Calculated properties

Measurements on LaNiO3 (R-3c) find a density of 7.219 g/cm³ (rhombohedral). With r2SCAN+U, we obtain for rhombohedral perovskite LaNiO₃ a D_calc of 7.17 g/cm³.
Calculations on tetragonal CaPdZnSn₂ (I4̄m2, No. 119) with r²SCAN yield a D_calc of 6.55 g/cm³.
Calculations on tetragonal La₂Ir₃PtP₄ (P4̄m2, No. 115) with r²SCAN yield a D_calc of 11.3 g/cm³.
Calculations on tetragonal La₂NiGa₁₂ (P4/nbm, No. 125) with r²SCAN yield a D_calc of 6.86 g/cm³.
Calculations on triclinic C₂₂H₂₄O₄S₂ (P1̄, No. 2) with r2SCAN+rVV10 yield a D_calc of 1.39 g/cm³.
With r²SCAN, we obtain for tetragonal ZnPdF₄ (I4̄, No. 82) (remark: elastically unstable) a D_calc of 5.15 g/cm³.
Calculations on rhombohedral La₂MgVO₆ (R3̄, No. 148) with r2SCAN+U yield a D_calc of 6.26 g/cm³.
Calculations on monoclinic SbTe₅ (P2/m, No. 10) with r2SCAN+rVV10 yield a D_calc of 6.64 g/cm³.
Calculations on NiPtAg2 (P4mm) with r²SCAN yield a D_calc of 12.9 g/cm³.
Calculations on tetragonal VBAsO (P4/nmm, No. 129) with r²SCAN (remark: elastically unstable) yield a D_calc of 4.63 g/cm³.
Calculations on monoclinic Ba₄Sr₃Ca₂ (C2/m, No. 12) with r²SCAN yield a D_calc of 2.85 g/cm³.
Calculations on orthorhombic OF₂ (Pnma, No. 62) with r2SCAN+rVV10 yield a D_calc of 2.28 g/cm³.
With r²SCAN, we obtain for tetragonal Sr₂Au₄In₃Ge (P4̄m2, No. 115) a D_calc of 9.42 g/cm³.
With r²SCAN, we obtain for monoclinic Pd₄Cu₃ (C2/m, No. 12) (remark: elastically unstable) a D_calc of 10.6 g/cm³.
With r2SCAN+U, we obtain for orthorhombic Sr₃CaMn₃TiO₁₂ (Pma2, No. 28) a D_calc of 5.31 g/cm³.
With r²SCAN, we obtain for tetragonal Sr₂Pt₄Ga₃Si (P4̄m2, No. 115) (remark: elastically unstable) a D_calc of 10.2 g/cm³.